r2SCAN + SOC gives TaB in Cmcm (r2SCAN structure, axes c < a < b) a ballistic-limit conductance per cross-sectional area, current crossing the (111) plane of 0.432 ×10¹⁵ S/m².
r2SCAN with HSE06 band edges gives In on Al's site in CuAu-ordered GaAlAs2 in P-4m2 (an ordered alloy, in the growth that favours it most, with chemical potentials relative to the elements of -0.78 eV for In and -1.25 eV for Al) (remark: not checked against measurements) an E_f(q = 0, E_F = E_VBM) of 0.15 eV and a defect formation enthalpy with the Fermi energy at midgap of 0.15 eV.
r2SCAN+rVV10 predicts that the reaction RuCp2 → C10H9Ru* + H* (by C-H scission; RuCp2 = bis(cyclopentadienyl)ruthenium) at a full inhibitor layer of 3-hexyne (bound by hexyne → C6H9* + ½ H2; 2.7 per nm²) on bare copper(111) (surface cell area 1.48 nm²) (remark: not checked against measurements; the inhibitors move aside, over an unknown barrier) has an adsorbed-product state energy with respect to the isolated reactants of 0.35 eV.
RPBE predicts that a Ga-for-Mo substitution (Ga_Mo) in α-MoSi2 in I4/mmm (remark: not checked against measurements) has a minimum principal component of the elastic dipole tensor (positive = expansive) of 0.3 eV, an intermediate eigenvalue of the elastic dipole tensor (positive for lattice expansion) of 10.4 eV and a highest principal component of the elastic dipole tensor, P_max (positive for expansion of the host) of 10.4 eV.
B3LYP-D4/C-PCM predicts that the aqueous cleavage of the Si-O bond of Si(OH)2(O⁻)-OSiH3 (a cluster model of SiO2 in an alkali) by F⁻ (plus 3 explicit H2O, etchant conc. 1 M, proceeding associatively) (remark: this method missed its lab check; continuum solvation is poor at so high a charge) has a free-energy increase ΔG at 25 °C between the two states identified by ωB97M-V as setting the barrier of 71.6 kJ mol⁻¹.
r2SCAN-D4//ωB97X-D3(BJ) gives gaseous PtO2⁺ (doublet, cation of: platinum dioxide) an E_el(quartet) − E_el(doublet) of 0.34 eV.
RPA on r2SCAN's orbitals predicts that an additional sodium atom in the amorphous MgAl2O4 matrix (charge q = +1, average of all cells) (remark: not checked against measurements; a learned potential made the glass; from 1 of 2 cells) has a correction to the r2SCAN migration barrier, 10 Å from the minimum-energy site of -0.07 eV.
DFT-LDA predicts that a (001)-stacked superlattice of perovskite-structured SrTiO3 and BaTiO3 (3 and 1 cation planes in turn, stress-free, space group Pc, pseudocubic axes a ≤ b) (remark: not checked against measurements; its symmetry isn't settled) has a cell parameter a of 3.877 Å, a b lattice parameter of 3.877 Å, a c-axis lattice constant of 3.882 Å, a formula unit volume V_fu of 58.34 Å³ and an average inter-octahedral bond angle at the shared anions of 174.7 °.
r2SCAN+rVV10 gives Zn/Nb co-doped zinc-blende GaN (25% Zn and 12.5% Nb, as fractions of cation sites) (stress-free, Ga30Zn12Nb6N48 SQS supercell, one configuration) (remark: not checked against measurements) a ΔE relative to wurtzite of 42.0 meV per formula unit.
RPBE//r2SCAN+rVV10 predicts that the reaction O(surface) + 2 HF(g) → 2 F(surface) + H2O(g) on reconstructed, initially clean β-Ga2O3(010) slab with 2 F substituted for each of 10.2 O atoms per nm² (1.37 nm² supercell) (remark: not checked against measurements; a rebuilt layer, which a real surface needn't reach) has a mean reaction energy between zero coverage and this coverage of -1.09 eV and an incremental reaction energy, averaged from 7.3 per nm² up to this coverage of -0.69 eV.
CCSD(T)//ωB97X-D3(BJ) predicts that the gas-phase dissociation GeCl(NH2)2 → Ge(NH2)2 + Cl (remark: not checked against measurements) has a bond strength (BDE, 0 K) of 1.96 eV.
r2SCAN-D4//PBE0-D3(BJ) gives the gas-phase reaction Fe(iPr-amd)3 → Fe(iPr-amd)2 + iPr-amd (iPr-amd: N,N'-diisopropylacetamidinato) (remark: not checked against measurements; a ground state's spin is unsure) a bond dissociation enthalpy at 298 K of 200.6 kJ mol⁻¹.
RPBE//r2SCAN+rVV10 gives the etch step *RuOF2 + *F → RuOF3(g) (the Ru is an adatom, and takes F from the terrace) on Ru(0001) with 4.0 F per nm² on its terrace (1.01 nm² cell) (remark: not checked against measurements; other bonds change too) a ΔE_rxn (to adsorbed products) of 0.09 eV.
r2SCAN+rVV10 predicts that a polar o-phase (Pca21) ZrO2 (101) film with 6 layers of metal ions and vacuum on both sides (c-axis polarization, per 37 Å² cell: 1 extra F⁻ on the positive side, 1 F in place of O on the negative side) (remark: the same calculation in HSE06 missed its lab check; the k-mesh can miss a band edge) has an ionisation energy from the bulk band edge (polarisation's positive face) of 6.94 eV and an ionisation energy from the bulk band edge (polarisation's negative face) of 7.72 eV.
HSE06 (partly with r2SCAN force constants) + T-matrix and Boltzmann transport gives a Nb-for-Al substitution (Nb_Al) in α-Al2O3 in R-3c (charge state +2, free-carrier scattering neglected, defect concentration 1 × 10²⁰ cm⁻³, directionally averaged) (remark: the same calculation in r2SCAN missed its lab check on dopants that give free carriers; the defect's scattering is probably a little low; may not be converged in the phonon mesh) a κ_ph at T = 200 K of 43.6 W/mK, a κ_ph at T = 400 K of 20.3 W/mK and a κ_ph at T = 600 K of 14.0 W/mK.
ωB97M-V//ωB97X-D3(BJ) gives gaseous Ti(MeCp)I3 (name: triiodo(methylcyclopentadienyl)titanium) an I 5p character of the vertically ionized orbital of 87 %, a C 2p character of the vertically ionized orbital of 12 % and a root-mean-square (RMS) radius of the orbital from which the electron is removed in vertical ionization of 2.6 Å.
LDA on r2SCAN+rVV10 geometries predicts that a wurtzite Al0.67Sc0.33N(0001) capacitor with short-circuited W(110) electrodes (bcc tungsten constrained to the film's in-plane cell, ordered alloy 8 cationic layers thick with minority cations along zigzag chains, one domain, sharp interfaces) (remark: the same calculation in r2SCAN+rVV10 missed its lab check; includes any change in the interface's bonding) has an n-type SBH difference between polarization states (away from minus toward the electrode) of -0.45 eV.
harmonic transition-state theory on rev-vdW-DF2 gives the reaction Al(C2H5)3* → Al(C2H5)2* + C2H5* on Al/Ni-terminated NiAl(110) precovered with 12.8 Al per nm² (0.94 nm² cell) (remark: this method missed its lab check on clean surfaces' barriers; no saddle, as the path falls straight to the products; may be too fast, as any rise to the separated fragments isn't counted) a reactive sticking coefficient at 300 °C (log10) of 0.0.
CCSD(T)//ωB97X-D3(BJ) gives the bimolecular gas-phase addition step SiH4 + OsO4 → OsH(O)3(SiH3O) (remark: not checked against measurements; a species has a lower, rearranged form) a Δ_rH(298 K) of -7.8 kJ mol⁻¹.
ωB97M(2) with measured sublimation enthalpies and rev-vdW-DF2's formation energy of the solid gives the reaction Ti(N(CH3)2)4(g) + 2 SiH4(g) → TiSi2(s) + 4 CH3NCH2(g) + 6 H2(g) (remark: the same calculation in ωB97M-V missed its lab check) a ΔH_rxn(298 K) of 3.72 eV.
r2SCAN+rVV10 gives a 6-atom Ti cluster on CH3-terminated Si(111), with one CH3 per top-layer Si atom (most stable 3D or vertical isomer) (remark: may include a change of the surface itself) a r_min(Ti-Ti) within the cluster of 2.40 Å, a shortest distance to a surface H atom of 2.11 Å, a net atomic charge summed over the cluster, Bader method of 0.55 e, a m_s of the cluster (Hirshfeld, net) of 3.9 Bohr magnetons and an adhesion energy from a single-point free-cluster reference at the supported geometry (positive if bound) of 1.25 eV.
r²SCAN predicts that the O atom (of those within 4 Å) whose 1s level changes most at interstitial H (charge -1) in indium gallium oxide (amorphous, 1 In per 5 Ga) (remark: such values missed their lab check; a learned potential made the glass; some sites include a lasting rearrangement of the glass; most sites probably have a lower form) has a mean absolute nuclear quadrupole coupling constant C_Q of oxygen-17 across 8 sites of 5.06 MHz, a min abs(C_Q) of ¹⁷O over 8 sites of 2.30 MHz, a maximum absolute nuclear quadrupole coupling constant C_Q of oxygen-17 among 8 sites of 6.60 MHz, a 1σ dispersion in the magnitude of C_Q (e²qQ/h) for ¹⁷O over 8 sites of 1.26 MHz, a size of the quadrupole coupling C_Q of ¹⁷O (mean over the 4 sites where it's bonded to 3 Ga) of 5.61 MHz and a 3-site mean of the magnitude of C_Q = eQV_zz/h for O-17 bound to 1 In and 2 Ga of 5.25 MHz.
r2SCAN+rVV10 predicts that the etch step (*O)SiF3 + COF2(g) → *OCOF + SiF4(g) (COF2 breaking the last Si-O back bond; once the site has reacted with 1 HF) on α-quartz SiO2(0001) with a geminal silanol density of 9.7 nm⁻² (cell area 1.44 nm²) has a vibrational zero-point correction to ΔE‡ with respect to the pre-reaction adsorption complex of 0.00 eV, a transition-state ZPVE relative to that of the separated reactants of 0.03 eV, a ZPE correction to E_ads (before reaction) of 0.03 eV and a ZPE contribution to the overall reaction energy (reactants and products both separated) of 0.01 eV.
r2SCAN+rVV10 gives Hf(NO3)4 adsorbed on a full inhibitor layer of acetylacetone (enol) (bound by Hacac → C5H7O2* + ½ H2; 2.7 per nm²) on bare tungsten(110) (surface cell area 1.48 nm²) (remark: not checked against measurements) a molecular adsorption energy (negative if bound) of -0.83 eV.
transition-state theory on PBE0-D3(BJ) gives the gas-phase reaction BCl3 + HF → BFCl2 + HCl (remark: not checked against measurements; the barrier from the reactants' complex may be much higher) a log10 of the pseudo-first-order rate constant in s⁻¹ at 100 Pa of co-reactant and 200 °C of -3.1, a log10 of the pseudo-first-order rate constant in s⁻¹ at 100 Pa of co-reactant and 300 °C of -1.9 and a log10 of the pseudo-first-order rate constant in s⁻¹ at 100 Pa of co-reactant and 400 °C of -1.2.
ωB97X-D3(BJ) gives gaseous VF4 (name: vanadium tetrafluoride) (remark: a structure keeps a stray imaginary mode) a V Hirshfeld charge of 0.76 e, a Hirshfeld atomic charge of each F of -0.19 e, an unpaired spin population on vanadium from Hirshfeld analysis of 0.90 and a Hirshfeld ρ_s per F atom of 0.03.
r2SCAN+rVV10 predicts that the reaction SiH2Cl2 → SiH2Cl* + Cl* (dissociative adsorption) on adsorbate-free Mo(110) (1.12 nm² supercell) has a q_Bader of the reacting Si atom at the TS of 1.50 e and a q_Bader of the reacting Cl atom at the TS of -0.66 e.
r2SCAN+rVV10 gives a shorted capacitor of tetragonal (P4mm) PbTiO3 (001) between Al(001) electrodes (17 cation planes thick, ending in TiO2, fcc Al strained to fit the film, abrupt single-domain model, planes counted from the interface that the polarization points away from) (remark: not checked against measurements) a local density of states at the Fermi energy in cation plane 7 of 0.20 per eV per cation, a local density of states at the Fermi energy in cation plane 8 of 0.0025 per eV per cation, a local density of states at the Fermi energy in cation plane 9 of 0.23 per eV per cation, a local density of states at the Fermi energy in cation plane 10 of 0.0034 per eV per cation, a local density of states at the Fermi energy in cation plane 11 of 0.33 per eV per cation and a local density of states at the Fermi energy in cation plane 12 of 0.0050 per eV per cation.
ωB97X-D3(BJ) gives gaseous WI3⁻ (quintet, anion of: tungsten triiodide) a centre-to-ligand W–I distance of 2.663 Å, a narrowest I–W–I angle of 96 ° and a largest iodine–tungsten–iodine bond angle of 133 °.
LDA on r2SCAN+rVV10 geometries predicts that a ferroelectric Pca2_1 Hf0.5Zr0.5O2(001) film sandwiched between Ti-terminated TiN(111) electrodes under short-circuit conditions (8 cation planes thick, ordered alloy, rock-salt TiN strained to fit the film, abrupt single-domain model, polarization counted from cubic fluorite, with 1/2 O added for each outermost cation at its top interface) (remark: not checked against measurements; such voltages were far off in lab checks, mostly with the wrong sign) has a V_bi at D = 0 (top electron barrier minus bottom) of -0.11 V.
DFT-LDA predicts that Hf0.5Zr0.5O2 in the monoclinic P21/c phase (lattice-matched to the polar phase's (111) plane under +2% biaxial strain, own minimum-energy orientation, cation disorder from a single Hf16Zr16O64 SQS) (remark: not checked against measurements) has an energy relative to the polar o-phase (Pca2_1) film of -17.0 meV per formula unit.
rev-vdW-DF2//r2SCAN+rVV10 gives the removal of one surface atom as AlCl2(g) on Al(110) slab, initially bare, with Cl surface coverage of 8.9 atoms per square nanometre (0.90 nm² supercell) (remark: not checked against measurements; a rebuilt layer, which a real surface needn't reach; an upper bound) an energy cost of removal at the easiest site found, with any ligands abstracted from the surface of 2.88 eV.